formula  symmetry  system  theory  E_f [eV]
Mg3Ni4ScTi8O24  R-3, No. 148  neutral missing O atom, O-rich  DFT (r2SCAN)  5.8
Rb2Os2O9  P-1, No. 2  neutral missing O atom, O-rich  DFT (r2SCAN)  0.6
ScZr4N4  I4/m, No. 87  neutral missing N atom, N-rich  DFT (r2SCAN)  3.9
Cs12Ag5CuGeTa5Te5S19  P1, No. 1  neutral missing Ag atom, Ag-rich  r2SCAN+rVV10  1.2
Li3Mn2TaO6  Fddd, No. 70  neutral missing O atom, O-rich  r2SCAN+U  6.3
Cs5LaBi4Te10  C2/m  neutral Te vacancy, Te-rich  r2SCAN+rVV10  2.4
Sr2GaNbO6  I4/m, No. 87  neutral missing O atom, O-rich  DFT (r2SCAN)  5.9
Bi4Mg3Te9  C2/m  neutral Mg vacancy, Mg-rich  r2SCAN+rVV10  2.1
La2RuVO6  P21/c, No. 14  neutral missing O atom, O-rich  DFT (r2SCAN)  4.8
CaMgBiI  P-3m1, No. 164  neutral missing I atom, I-rich  r2SCAN+rVV10  3.7
L10 CoPt  P4/mmm, No. 123  neutral missing Co atom, Co-rich  DFT (r2SCAN)  1.3
Sn3Ta7O20  Cc, No. 9  neutral missing O atom, O-rich  DFT (r2SCAN)  5.0